gamma-P3N5 in Imm2 was studied in r²SCAN, where its hole mass (along b) equals 0.42 m_e, its hole mass (along a) equals 3.8 m_e and its hole mass (along c) equals 5.0 m_e.
Within r²SCAN+U, CdCoPuO6 in P-31c is found to have a hole mass (in the ab plane) of 3.0 m_e and a hole mass (along c) of 2.3 m_e.